Within DFT-HSE06, Y4RuCo (space group I422) (on the lattice of Sc4RuCo) is found to have a calculated energy band gap of 0.00 eV.